* 2H-WSe2 (P63/mmc), O on Se's site next to a vacancy of Se, 2H polytype, at the measured lattice, charge 0, atom: Se with 3 W at 2.52 to 2.56 Å and 1 O at 3.21 Å, 3.2 Å from the defect: HSE06 ΔSCF on r²SCAN geometries (remark: such values missed their lab check, which had only other elements) core-level Se 3d binding-energy shift (relative to the perfect crystal) 0.05 eV